When a (10-12)-oriented Sc$_{4}$SiN$_{3}$ surface (P6$_{3}$/mmc, hexagonal) is calculated with r2SCAN, the work function φ is 3.1 eV.